{"compound": "Ga2SSe2", "space_group": "Cm", "method": "AFQMC", "crystal binding energy relative to isolated atoms [eV atom⁻¹]": 3.573}
{"compound": "SrMg2P2", "space_group": "P-3m1", "system": "+1.6% uniaxial strain along [0001]", "method": "PET-MAD-S 1.6+D3(BJ) (machine-learned potential)", "energy relative to the unstrained structure [meV atom⁻¹]": 1.740, "applied uniaxial stress (σ > 0 for tension) [GPa]": 1.495}
{"compound": "Au1 Ti1 Zr2", "space_group": "P4/mmm", "system": "-1.6% isotropic strain within the (100) plane", "method": "r²SCAN", "lowest ω_opt(Γ) (< 0 if imaginary) [cm^-1]": 90.11}
{"compound": "ordered Mg0.25Zn0.5Cd0.25S0.75Se0.25", "space_group": "Cm", "method": "PBEsol", "bulk modulus K [GPa]": 65}
{"compound": "ordered Si0.5Sn0.5", "space_group": "R3m", "method": "r²SCAN", "crystallographic density Dx [g/cc]": 4.478, "average distance from each atom to its closest neighbor [Å]": 2.603, "lattice parameter a [Å]": 4.251, "c [Å]": 73.05, "mean distance between the tin site and the 4 closest atoms [Å]": 2.605}
{"compound": "ordered Cu2ZnSi0.5Ge0.5S4", "space_group": "Pm", "system": "in the Cu4Cd2SiGeS8 lattice", "method": "HISS", "computed band gap [eV]": 2.5}
{"compound": "Co2 Ge1 Ti1", "space_group": "Fm-3m", "method": "r2SCAN+SOC", "average DOS within approximately ±0.2 eV of the Fermi level [states/eV per atom]": 0.207, "maximum site-projected spin moment [μ_B]": 1.175, "largest absolute orbital contribution to an atom's magnetic moment [μ_B]": 0.028}
{"compound": "Hf4N4SO", "space_group": "Cmmm", "method": "HSE06", "remark": "doubtful: it includes the strain energy of another functional's geometry", "ΔHf [eV atom⁻¹]": -1.9}